Computed values

We ran r2SCAN+rVV10 on rhombohedral In<sub>7</sub>Te<sub>10</sub> in R32 and found that its conduction-band effective mass is 0.88 m0.